{"compound": "bimolecular surface step between Ir(acac)* and H* on Ir(100) that yields Ir* + Hacac*", "system": "Hacac: acetylacetone (enol), acac: acetylacetonate", "method": "rev-vdW-DF2", "remark": "this method missed its lab check; the saddle is only one stage's, and another may be higher; DFT didn't follow the whole path", "activation barrier from the separately adsorbed reactants [eV]": 1.49}
{"compound": "reaction RhCp(CO)2* + O* → Rh(cyclo[CCHCHCHCH])(CO)2* + OH* on Rh(211) precovered with 7.9 O per nm²", "system": "1.78 nm² of surface per periodic cell", "method": "rev-vdW-DF2", "remark": "this method missed its lab check on clean surfaces' barriers; the layer rearranges into a higher form than its reference, and a lower one may exist; an adsorbate's ring lies on the surface, and has nearly left its metal; the barrier may be too high, as the path starts above the reactants' lowest state", "activation barrier from the separately adsorbed reactants [eV]": 1.57}